DFT results

vdW-DF2 run on MnCrV2 (Fm-3m, cubic) (remark: doubtful: it includes the strain energy of another functional's geometry) finished: energy of formation = -0.17 eV per atom
HSE12s run on Ni5Pd2PtGe8 (Pm, monoclinic), ruthenium atom occupying a palladium lattice site (Ru_Pd) (next to 6 Ge, 2 Ni and 2 Pt), 1 of 4 replaced finished: density of states within about 0.4 eV of the Fermi level = 0.222 states/eV per atom